Computed values

| formula | symmetry | system | theory | mean transverse strain [%] |
|---|---|---|---|---|
| Si₂C₃ | I-4m2 | uniaxial strain ∥ [001]: +2.4% | r²SCAN | -0.509 |
| Sc3In2N5 | I4/mmm | +1.5% uniaxial strain along [001] | GGA-PBE | -0.389 |
| Hf₂NbO₆ | P-3m1 | uniaxial strain ∥ [0001]: -1.2% | GGA-PBE | 0.474 |
| InGa₃Se₃S | P3m1 | uniaxial strain ∥ [1-100]: +1.5% | PBE+D3(BJ) | -0.373 |